First-principles data

LAK ΔSCF on r²SCAN geometries run on amorphous InGaZnO4, Ga atom (neighbours O at 1.75, 1.76 and 1.79 Å; nearest metal Ga at 3.04 Å; 2.08 Å from the defect) at an O vacancy (charge +2; the missing O was bonded to 2 Ga and 1 Zn; nearest metals Zn at 1.9 Å, Ga at 2.1 Å, Ga at 2.7 Å, In at 3.6 Å and Ga at 3.8 Å) (remark: not checked against measurements; a learned potential made the glass; includes a lasting rearrangement of the glass; without the cell's charged background, about 0.2 eV higher per unit of positive charge) finished: Ga 2p core-level shift (CLS) from the mean Ga binding energy in the pristine film = 0.79 eV